DFT results

r2SCAN on HSE06 geometries run on 4H-silicon carbide, substitutional Be impurity at the C site (Be_{C}), 4H polytype, charge +1, spin 3/2, on the quasi-cubic site of C, about C3v symmetry, nucleus: Si with 3 C at 1.85 Å and 1 Be at 2.11 Å, 2.11 Å from the atom with the most spin (remark: this charge is never the stable one; the isotropic part lacks core polarization) finished: ²⁹Si isotropic hyperfine coupling constant = -24.9 MHz, anisotropic part b of the silicon-29 hyperfine interaction (where A∥ = a + 2b) = -12.8 MHz
PBEsol on HSE06 geometries run on beta-silicon nitride, Si–Ti complex (Si_{N}–Ti_{Si}), charge 0, spin 1/2, on the N site with 3 Si at a mean 1.73 Å, about Cs symmetry, nucleus: Si with 4 N at 1.71 to 1.75 Å, 3.62 Å from the atom with the most spin, mean of 2 alike (remark: the isotropic part lacks core polarization) finished: ²⁹Si isotropic hyperfine coupling constant = -5.69 MHz, anisotropic part b of the silicon-29 hyperfine interaction (where A∥ = a + 2b) = -0.48 MHz
r2SCAN on HSE06 geometries run on alpha-quartz SiO2 (P3221), Sn on Si's site next to interstitial Cu, charge +2, spin 1/2, about C1 symmetry, nucleus: Si with 4 O at 1.57 to 1.68 Å, 2.75 Å from the atom with the most spin (remark: the isotropic part lacks core polarization) finished: ²⁹Si isotropic hyperfine coupling constant = 4.61 MHz, anisotropic part b of the silicon-29 hyperfine interaction (where A∥ = a + 2b) = -0.47 MHz
PBEsol on HSE06 geometries run on diamond cubic silicon (No. 227), Ge–Te complex (Ge_{Si}–Te_{Si}), charge +1, spin 1/2, about C3v symmetry, nucleus: Si with 4 Si at 2.35 to 2.36 Å, 10.06 Å from the atom with the most spin, mean of 3 alike (remark: probably depends on the cell's size; sensitive to the k-mesh; the isotropic part lacks core polarization) finished: ²⁹Si isotropic hyperfine coupling constant = -17.2 MHz, anisotropic part b of the silicon-29 hyperfine interaction (where A∥ = a + 2b) = -0.24 MHz
r2SCAN on HSE06 geometries run on sinoite (disilicon dinitride oxide), Al–B complex (Al_{Si}–B_{Si}), charge -1, spin 1/2, about C1 symmetry, nucleus: Si with 1 O at 1.61 Å and 3 N at 1.74 Å, 4.0 Å from the atom with the most spin (remark: the isotropic part lacks core polarization) finished: ²⁹Si isotropic hyperfine coupling constant = -4.93 MHz, anisotropic part b of the silicon-29 hyperfine interaction (where A∥ = a + 2b) = -0.95 MHz
DD-PBE0 on HSE06 geometries run on zircon (ZrSiO4), vacancy–H complex (Va_{O}–H_{i}), charge 0, spin 1/2, about Cs symmetry, nucleus: Si with 1 H at 1.47 Å and 3 O at 1.61 to 1.62 Å, 3.2 Å from the atom with the most spin (remark: this charge is never the stable one; the isotropic part lacks core polarization) finished: ²⁹Si isotropic hyperfine coupling constant = -225 MHz, anisotropic part b of the silicon-29 hyperfine interaction (where A∥ = a + 2b) = -5.87 MHz
DD-PBE0 on HSE06 geometries run on HfSiO4 (I41/amd), Mn on Hf's site, charge -2, spin 5/2, about D2d symmetry, nucleus: Si with 4 O at 1.60 to 1.64 Å, 3.0 Å from the atom with the most spin, mean of 2 alike (remark: the isotropic part lacks core polarization) finished: ²⁹Si isotropic hyperfine coupling constant = 0.15 MHz, anisotropic part b of the silicon-29 hyperfine interaction (where A∥ = a + 2b) = -0.55 MHz